Calculations on NaLiCuPS4 (I-4) (-1.6% biaxial strain in the (001) plane) with r2SCAN meta-GGA yield a lowest optical phonon at the zone centre (negative if imaginary) of 71.65 cm⁻¹, a mean electronic relative permittivity of 5.042, a long-wavelength refractive index (mean over directions) of 2.245 and a birefringence (extraordinary less ordinary index) of 0.047.